Computed values

Task: estimate the SevenNet-0 (machine-learned potential) result for SrLu2S2H4 (#139).
Answer: mean atomic volume 14.5 A^3/atom

Task: estimate the r2SCAN+D3(BJ) result for HfSe2I2 (C2/m).
Answer: mean atomic volume 32.3 A^3/atom

Task: estimate the vdW-DF3-opt1 result for AgCuHgGeTe4 (I-4).
Answer: mean atomic volume 30.2 A^3/atom

Task: estimate the N12-SX result for AgAl3As2Se2 (P-4m2).
Answer: mean atomic volume 23.7 A^3/atom

Task: estimate the SevenNet-l3i5 (machine-learned potential) result for NaBi2TaO6 (R3).
Answer: mean atomic volume 15.0 A^3/atom

Task: estimate the MACE-MPA-0+D3(BJ) (machine-learned potential) result for Sr3PbS (#221).
Answer: mean atomic volume 35.4 A^3/atom

Task: estimate the AM05 result for TaTiMo2P4 (#38).
Answer: mean atomic volume 14.5 A^3/atom

Q: What does r2SCAN give for Ca2MgAsSb (Cmc21) (at 4 GPa)?
A: The mean atomic volume is 25.8 A^3/atom.